A surface O atom (bonded to Ga, and to Si of the adsorbate; 0.5 Å below the adsorbate-free surface's top heavy atom) beside reacted Si2Cl6 (split into Cl5Si2 (on O and Zn) and Cl (on Ga)) on clean amorphous InGaZnO₄ surface (coverage 0.86 per nm²) was studied in r2SCAN ΔSCF on r2SCAN+rVV10 geometries (remark: its lab check passed, but had no case like this; one small patch, and a learned potential made the glass; other products may be lower), where its O 1s XPS binding energy referred to the vacuum level of the surface before adsorption and calibrated to a single measured peak equals 537.13 eV, its O 1s binding energy shift relative to the substrate peak equals 1.09 eV, its initial-state O 1s chemical shift referenced to the substrate signal equals 0.34 eV and its core-hole screening contribution to the O 1s BE shift relative to the substrate signal equals 0.75 eV.
Within B3LYP-D4/C-PCM with 12 explicit outer waters, [NbF₆(H₂O)]⁻ dissolved in water (capped trigonal prismatic, singlet) is found to have an average Nb–F bond length of 1.949 Å, a mean Nb–O(aqua) distance of 2.223 Å, a count of donated hydrogen bonds to outer-sphere water of 2 and a number of H-bonds accepted by the solute from the outer waters of 5.